DFT results

formula, space group, case, theory, remark, result
α-quartz SiO2(10-10) with 7.6 vicinal silanols per nm², -, "etch step (*O)Si(OH)3 + H2O(g) → *OH + Si(OH)4(g) (H2O breaking the last Si-O back bond; once the site has reacted with 2 H2O), 1.31 nm² cell", rev-vdW-DF2//r²SCAN+rVV10, not checked against measurements, ΔE_ads prior to reaction (< 0 when bound) -0.77 eV; overall reaction energy (isolated reactants to isolated products) 0.71 eV; ΔE (separated reactants → adsorbed products) -0.25 eV; desorption energy of the gas-phase product 0.96 eV
N_2O≡Si dangling bond near the Si(001)/Si4O5N2 interface, -, "1.9 Å into the amorphous Si4O5N2 from interface 1, total charge 0, reaction: Si-Cl + H2O → Si-OH + HCl", RPBE, one path at one site in one model; not checked against measurements, E(initial) w.r.t. isolated passivated site (q = 0) + gas-phase H2O 0.19 eV; FS energy vs. lone neutral passivated center and H2O(g) -0.01 eV
hydroxylated (001) surface of monoclinic HfO2 with 7.6 bridging OH groups per nm², -, "band of the skeletal bend at Hf bonded to six O (mixed with the Mo-O stretch of O bonded to two Hf and Mo; skeletal bend at Mo bonded to Cl and five O; one mode per cell) at the reacting site before the step O-H* + O-MoO2Cl* → (O)2MoO2* + HCl (earlier: MoO2Cl2 binds at O-H and loses Cl as HCl), 1.1 nm² cell", r²SCAN+rVV10, "less sure, as it couples to atoms that were held", relative weight of the specified vibration in the band 18 %
α-AlF3(01-12) at its sixfold site, -, "reaction Al(CH3)3* → Al vacancy + Al(CH3)3(g) at a top Al atom (originally bonded to 6 F), 1.92 nm² cell", HSE06-D3(BJ)//r²SCAN+rVV10, not checked against measurements, desorption energy (E_des) of the etch product 3.34 eV
the gas-phase protolysis SiHClI2 + HCl → SiCl2I2 + H2, -, -, ωB97X-D3(BJ), -, molar activation entropy from infinitely separated reactants along the singlet reaction path at 1 bar and 298 K -147.2 J/(mol K); ZPE(TS) − ΣZPE(isolated reactants) for the singlet path 0.1 kJ/mol
zinc-blende SiGe, -, "gallium-vacancy pair (Ga_Si–V_Si), an ordered alloy, charge 0, spin 1/2, about C1 symmetry, nucleus: Ge with 3 Si at 2.40 to 2.41 Å, with the most spin", hybrid DFT (HSE06), the isotropic part lacks core polarization, "⁷³Ge principal hyperfine coupling constant of smallest magnitude -120 MHz; principal HFCC A(⁷³Ge), intermediate in magnitude -121 MHz; ⁷³Ge principal hyperfine coupling constant (largest in magnitude) -180 MHz"
C impurity in a Σ3 [1-10](112) symmetric tilt boundary of FCC Ir, -, "interstitial, 5.52 solute atoms per nm²", LAK + Landauer transport, the same calculation in r2SCAN missed its lab check on pure metals' clean boundaries; the solute changed the boundary's structure; may not be converged, increase in resistance-area product over the clean boundary 0.040 fΩ m²; resistance–area product (RA) 0.643 fΩ m²; mean electron reflection probability 55.9 %; Landauer conductance per unit cross-sectional area 0.8690 ×10¹⁵ S/m²
Cu replacing Ni at a (011) twin boundary in NiSi (MnP-type), -, 3.01 solute atoms per nm², PBEsol + Landauer transport, the same calculation in r2SCAN missed its lab check on pure metals' clean boundaries; may not be converged, increase in resistance-area product over the clean boundary -0.080 fΩ m²; resistance–area product (RA) 1.70 fΩ m²; mean electron reflection probability 49.3 %; Landauer conductance per unit cross-sectional area 0.2891 ×10¹⁵ S/m²
tantalum nitride, P-6m2, "self-supporting film (orientation (0001), thickness 3.03 nm), 21 atomic layers, both faces Ta-terminated, 300 K, current along [11-20]", DFT (r2SCAN), "not checked against measurements; magnetic here, unlike the bulk, perhaps spuriously; functionals differ widely on its moments; another spin state competes", "ballistic electrical conductance per unit transverse length 7.21 G₀/nm; ballistic Landauer conductance per cross-sectional area G/A 0.184 ×10¹⁵ S/m²; ballistic G/A as a fraction of the bulk value 5.15; relative conductivity σ/σ_bulk (constant-τ approximation, same τ for both) 5.22; percentage of ballistic conductance carried by majority-spin electrons 20 %"
a-InGaZnO (In:Ga:Zn = 5:1:6), -, "In atom (bonded to 6 O; 3.03 Å from the defect) at an O vacancy with one H 3.7 Å away (charge -1; as H on metal; the missing O was bonded to 2 In and 2 Zn; the metals nearest to the vacant site are Zn at 1.8 Å, In at 2.0 Å, Zn at 2.3 Å, In at 2.7 Å and In at 3.4 Å)", DFT (r2SCAN), "such values missed their lab check, which had only other elements; a learned potential made the glass; it may ionize in a larger cell; metals trap two of the electrons, and in HSE06 such forms are almost never as stable as charge +1", ¹¹⁵In C_Q 173 MHz; ηQ 0.57
ruthenium aluminide, Pm-3m, cadmium at the aluminum position, RPBE on r²SCAN geometries, not checked against measurements, dissolution energy of Cd with elemental bulk Cd and Al as reference states 3.02 eV
ZrN, Fm-3m, interstitial Mg, RPBE on r²SCAN geometries, not checked against measurements, solution energy of Mg relative to bulk Mg 8.40 eV
pristine TiN (100) facet, -, "N atom (in C6H18N3Zr; bonded to 2 C and Zr, and to Ti of the surface; one of 2 alike) of the adsorbed product of the step Zr(NMe2)4 → Zr(NMe2)3* + NMe2*, coverage 0.86 per nm²", r²SCAN ΔSCF on r²SCAN+rVV10 geometries, "its lab check passed, but had no case like this; the program warned about the relaxation's electronic state; the product may have lower forms", "N 1s CLS in the initial-state approximation, relative to the substrate peak 0.81 eV"
luzonite Ga3AlAs4, P-43m, "Ca on Al's site, an ordered alloy", DFT (r2SCAN), -, "d_min(Ca–As), q = 0 2.76 angstrom; Ca displacement from the ideal lattice site, charge state 0 0.38 angstrom; d_min(Ca–As), q = -1 2.73 angstrom; Ca displacement from the ideal lattice site, charge state -1 0.04 angstrom"
"SiCl4(ads) on NbSi2(10-12) (Si-term., 3.9 CH3O/nm² preadsorbed)", -, 1.53 nm² cell, rev-vdW-DF2, this method missed its lab check on clean surfaces, ΔE_ads (negative for stable adsorption) -0.40 eV; shift in adsorption energy vs. the clean surface (positive if weaker) 0.01 eV
rhombohedral BTO, R3m, niobium at the titanium position, DD-RSH-CAM, this method missed its lab check on levels, full width at half maximum of the emission band at 300 K for hole capture at charge 0 0.73 eV
amorphous W4N with one added La atom, -, "relaxed from the largest voids, mean over sites", PBEsol on r²SCAN geometries, the same calculation in r2SCAN missed its lab check; a learned potential made the glass; other atoms move most in some hops; single hops understate the barrier to diffusion, "min Em (single hop) 3.08 eV; insertion energy at the transition state of the easiest hop, with respect to bulk La 5.56 eV"
m-HfO2(001)/a-SiO2 heterostructure, -, O atom (bonded to 1 Si at 1.67 Å and 2 Hf at 2.12 to 2.31 Å; 5.3 Å from the defect's centre; 0.5 Å into the monoclinic HfO2 from the interface) at an O vacancy (charge 0; 1.9 Å into the amorphous SiO2 from the interface) in a stack, PBEsol ΔSCF on HSE06 geometries, atoms' shifts narrowly missed their lab check; one small model of the interface, "O 1s XPS peak shift on the binding-energy scale, measured from the mean position inside the defect-free monoclinic-phase HfO2 0.89 eV; initial-state term of ΔEB(O 1s) relative to the mean EB inside defect-free monoclinic HfO2 0.32 eV; final-state binding-energy shift ΔE_final of O 1s w.r.t. the interior average of pristine monoclinic-phase HfO2 0.57 eV"
"otherwise clean GaN(10-10), with one Al atom in the nearest like top site that isn't bonded to the site", -, "reaction NH3(g) + CH3* → NH2* + CH4(g) (exchange with a surface group; the molecule's H atom bonds to the surface group's C atom, and the rest of the molecule stays on the surface) at a surface Ga atom, a neighbouring N bears H, 1.32 nm² cell", HSE06-D3(BJ)//r²SCAN+rVV10, not checked against measurements, "Ea from the adsorbed state 1.63 eV; TS energy vs. separated reactants -0.39 eV; Ea,rev (from adsorbed products) 0.24 eV"
amorphous Si3N4 surface with 4.3 F/nm² and 4.3 NH/nm², -, "etch step (*N)2(*NH)SiF + HF(g) + NH3(g) → (*N)2SiF2···*NH2 + NH3(g) (HF adding across the Si-N back bond (to *NH), with NH3 as the proton's relay), at the Si that starts bonded to F at 1.59, N at 1.69, N at 1.80 and N at 1.84 Å, 1.16 nm² cell", r²SCAN+rVV10, "not checked against measurements; its edge-sharing tetrahedra may be unusually reactive; one patch of a glass that a learned potential made; one site of one small amorphous model; other bonds change too; the surface is metastable, as it has a lower form", overall reaction energy (isolated reactants to isolated products) -2.92 eV; ΔE (separated reactants → adsorbed products) -3.64 eV; desorption energy of the gas-phase product 0.72 eV
acetic acid adsorbed on bare amorphous Al2O3, -, "coverage 0.90 per nm², intact", rev-vdW-DF2//r²SCAN+rVV10, "not checked against measurements; one small patch, and a learned potential made the glass; at best metastable, as a reacted form is lower in r2SCAN+rVV10", binding energy to the surface (negative if bound) -1.76 eV
"the aqueous conversion of [As(C2O4)2(OH)2]⁻ (octahedral, singlet, ligand bound by 4 carboxyl O) to [As(C2HO4)(C2O4)(OH)3]⁻ (octahedral, singlet, ligand bound by 3 carboxyl O, protonated at carboxyl O)", -, "balanced by liquid water; ligand, in any protonation state: oxalate", LC-ωPBE-D3(BJ)/SMD//B3LYP-D4 with no outer waters, not checked against measurements, standard Gibbs free energy change at 25 °C 33.1 kJ/mol
amorphous oxide of In and Zn in the atomic ratio 1:1, -, "O atom (neighbours Zn at 1.91 Å (which has 4 O), Zn at 2.00 Å (4 O), Zn at 2.01 Å (4 O), In at 2.13 Å (4 O); 2.89 Å from the defect) at an O vacancy (charge 0; the missing O was bonded to 1 In and 2 Zn; nearest metals Zn at 1.4 Å, Zn at 1.7 Å, In at 1.9 Å, Zn at 3.4 Å and Zn at 3.5 Å)", HSE06 ΔSCF on r²SCAN geometries, not checked against measurements; a learned potential made the glass, O 1s binding energy relative to the average for oxygen in the defect-free film 0.03 eV
CH3 adsorbed on Ru(10-15) precovered with 2.4 Me-amd per nm², -, "1.69 nm² cell, Me-amd: N,N'-dimethylacetamidinate", optB88-vdW//rev-vdW-DF2, the same calculation in rev-vdW-DF2 missed its lab check on clean surfaces; the clean surface's cell may differ in width, shift in adsorption energy vs. the clean surface (positive if weaker) 0.59 eV